Calculated properties

Calculations on the (10-14) surface of NaSbTe2 (space group R-3m) with r2SCAN+rVV10 yield a surface energy γ of 0.32 J/m².
Calculations on the (100) surface of Cd3Te2S (space group Cmc2_1) with DFT-r2SCAN yield a surface energy γ of 0.25 J/m².
With r2SCAN+rVV10, we obtain for the (001) surface of CsIn3Sb2Te2 (space group I-4m2) a surface energy γ of 0.33 J/m².
Calculations on the (10-2) surface of ZnIn2Ga2As4Te (space group P1) with r2SCAN+rVV10 yield a surface energy γ of 0.69 J/m².
With DFT-r2SCAN, we obtain for the (112) surface of Pd3Si2 (palladium silicide) (space group P2_1/m) a surface energy γ of 1.31 J/m².
Calculations on the (111) surface of CaPt6O8 (space group Pm-3) with DFT-r2SCAN yield a surface energy γ of 1.65 J/m².
With r2SCAN+rVV10, we obtain for the (114) surface of Ag2CuSbTe4 (space group I-42m) a surface energy γ of 0.42 J/m².
Calculations on the (11-20) surface of KGa5SnP6 (potassium gallium tin phosphide) (space group R3m) with DFT-r2SCAN yield a surface energy γ of 0.86 J/m².
Calculations on the (118) surface of CuAl3Sb2Te2 (space group P-4m2) with DFT-r2SCAN yield a surface energy γ of 0.53 J/m².
With DFT-PBEsol, we obtain for the (111) surface of LiPd2As (lithium palladium arsenide) (space group Fm-3m) (remark: perhaps lowered by a distortion) a surface energy γ of 0.90 J/m².
With DFT-r2SCAN, we obtain for the (2-1-13) surface of HfGeCl6 (space group R3) a surface energy γ of 0.07 J/m².
With DFT-r2SCAN, we obtain for the (20-3) surface of Bi2O(SeO4)2 (space group C2/m) a surface energy γ of 0.32 J/m².
Calculations on the (012) surface of Hf2Si3 (hafnium silicide) (space group Pmmn) with r2SCAN+rVV10 yield a surface energy γ of 1.97 J/m².
With DFT-r2SCAN, we obtain for the (20-21) surface of Zr6RuAl2 (space group P-62m) a surface energy γ of 1.81 J/m².
With DFT-r2SCAN, we obtain for the (001) surface of BaThTe3 (barium thorium telluride) (space group Pnma) a surface energy γ of 0.31 J/m².
Calculations on the (010) surface of GeOsSe (space group Pmn2_1) with r2SCAN+rVV10 yield a surface energy γ of 1.49 J/m².